DFT results

According to vdW-DF2, Ca₃GeO₅ in P-43m, No. 215 (-1% biaxial strain parallel to (001)) has a cell volume per atom of 15 Å³/atom. According to WC, Ag₅Au₂ in C2/m, No. 12 (+2% biaxial strain parallel to (100)) has a density of states within about 0.2 eV of the Fermi energy of 0.267 states/eV per atom. According to r²SCAN, Pb₃Hg₂ZnTe₆ in Cm, No. 8 has an electron effective mass m* of 0.40 m0. According to HSE06, Zr6RuTeSe in P-6 has a calculated band gap of 0.0 eV.